Task: estimate the PBEsol result for YCuMoWO8 (P1) (remark: doubtful: two programs disagree under PBEsol).
Answer: power reflection coefficient at 589 nm 17.99 % and optical constant k at λ = 589 nm 0.778

Q: What does r2SCAN give for an Al dopant on an O site (AlO) in trigonal SrRu2O6 (P-31m) (16.7% Al doping) (remark: doubtful: two programs disagree under PBEsol)?
A: The power reflection coefficient at 589 nm is 45.87 %, the refractive index n (λ = 589 nm) is 1.866, the optical constant k at λ = 589 nm is 2.361, the refractive index n (λ = 193 nm) is 1.809 and the optical constant k at λ = 193 nm is 1.083.

Q: What does rev-vdW-DF2 give for monoclinic AlIn3N3As (Pm)?
A: The power reflection coefficient at 589 nm is 27.10 %, the refractive index n (λ = 589 nm) is 3.118, the optical constant k at λ = 589 nm is 0.386, the refractive index n (λ = 193 nm) is 1.841 and the optical constant k at λ = 193 nm is 1.752.

Q: What does SCAN give for tetragonal Ba4SnS5 (I4/m) (remark: doubtful)?
A: The power reflection coefficient at 589 nm is 16.19 % and the optical constant k at λ = 589 nm is 0.803.

Q: What does r2SCAN give for monoclinic SrAs3 (C2/m)?
A: The power reflection coefficient at 589 nm is 38.09 %, the refractive index n (λ = 589 nm) is 3.962, the optical constant k at λ = 589 nm is 0.989, the refractive index n (λ = 193 nm) is 1.482 and the optical constant k at λ = 193 nm is 2.195.

Task: estimate the PBEsol result for hexagonal ScRuSi.
Answer: power reflection coefficient at 589 nm 46.63 %, refractive index n (λ = 589 nm) 3.768, optical constant k at λ = 589 nm 2.346, refractive index n (λ = 193 nm) 1.647 and optical constant k at λ = 193 nm 2.053

Task: estimate the rSCAN result for ZrW2MoSe5S3 (Pm).
Answer: power reflection coefficient at 589 nm 34.84 %, refractive index n (λ = 589 nm) 3.777, refractive index n (λ = 193 nm) 1.875 and optical constant k at λ = 193 nm 2.158

Q: What does LAK give for tetragonal MgSc2Si2 (P4/mbm)?
A: The power reflection coefficient at 589 nm is 52.81 %, the refractive index n (λ = 589 nm) is 3.726, the optical constant k at λ = 589 nm is 3.041, the refractive index n (λ = 193 nm) is 1.535 and the optical constant k at λ = 193 nm is 2.229.

Q: What does MS2 give for triclinic In2B2As3Sb (P1)?
A: The power reflection coefficient at 589 nm is 38.43 %, the refractive index n (λ = 589 nm) is 4.054, the optical constant k at λ = 589 nm is 0.891, the refractive index n (λ = 193 nm) is 1.281 and the optical constant k at λ = 193 nm is 2.535.

Q: What does PBEsol give for a Lu dopant on a Pt site (LuPt) in cubic PtAg3 (Pm-3m) (1 of 8 replaced)?
A: The power reflection coefficient at 589 nm is 65.43 %, the refractive index n (λ = 589 nm) is 1.840, the optical constant k at λ = 589 nm is 3.637, the refractive index n (λ = 193 nm) is 1.259 and the optical constant k at λ = 193 nm is 1.420.

Task: estimate the PBEsol result for monoclinic Ba2Pt2Au2BiAsSb2 (Pm).
Answer: power reflection coefficient at 589 nm 46.38 %, refractive index n (λ = 589 nm) 2.957, optical constant k at λ = 589 nm 2.530, refractive index n (λ = 193 nm) 1.508 and optical constant k at λ = 193 nm 2.000

Q: What does PBEsol give for cubic V2MnNi3Ga2 (Pn-3m)?
A: The power reflection coefficient at 589 nm is 55.97 %, the refractive index n (λ = 589 nm) is 4.413, the optical constant k at λ = 589 nm is 3.285, the refractive index n (λ = 193 nm) is 1.634 and the optical constant k at λ = 193 nm is 1.911.

Task: estimate the PBEsol result for orthorhombic LaPt4Si (Cmmm).
Answer: power reflection coefficient at 589 nm 60.50 %, refractive index n (λ = 589 nm) 2.702, optical constant k at λ = 589 nm 3.695 and optical constant k at λ = 193 nm 1.645

Task: estimate the v2-sregTM result for Ta2Nb (P-3m1).
Answer: power reflection coefficient at 589 nm 47.51 %, refractive index n (λ = 589 nm) 2.586, optical constant k at λ = 589 nm 2.616, refractive index n (λ = 193 nm) 1.075 and optical constant k at λ = 193 nm 3.029

Q: What does BEEF-vdW give for In2AlPSbAs (Pm)?
A: The power reflection coefficient at 589 nm is 38.86 %, the refractive index n (λ = 589 nm) is 4.019, the optical constant k at λ = 589 nm is 1.050, the refractive index n (λ = 193 nm) is 0.957 and the optical constant k at λ = 193 nm is 2.280.

Q: What does BEEF-vdW give for monoclinic CaGe2P2 (C2/m)?
A: The power reflection coefficient at 589 nm is 44.58 %, the refractive index n (λ = 589 nm) is 4.547, the optical constant k at λ = 589 nm is 1.432, the refractive index n (λ = 193 nm) is 0.652 and the optical constant k at λ = 193 nm is 2.187.